{"compound": "NiYB₂", "space_group": "Pnma", "system": "spin-orbit: if heavy", "method": "linear response in r2SCAN", "electron-phonon coupling constant": 0.60}
{"compound": "NiRbN₂", "space_group": "P4/mmm", "system": "spin-orbit: if heavy", "method": "linear response in r2SCAN", "electron-phonon coupling constant": 0.17}